Simulation summary

monoclinic Sr2Pd3ZnAlGa3 [Cm, #8]; BEEF-vdW (remark: doubtful: it includes the strain energy of another functional's geometry); enthalpy of mixing ΔH_mix from the P-4m2 end members Sr2Pd3ZnGa4 and Sr2Pd3ZnAl4 -0.398 meV/atom
tetragonal Sr4Pd6Zn2Al7Ga [I-42m, #121]; r²SCAN+SOC (remark: doubtful: it includes the strain energy of another functional's geometry); enthalpy of mixing ΔH_mix from the P-4m2 end members Sr2Pd3ZnGa4 and Sr2Pd3ZnAl4 6.589 meV/atom